Calculated properties

SnGa2AuSr (space group Imm2) / SevenNet-l3i5 (machine-learned potential) / volume: 23.9 Å^3/atom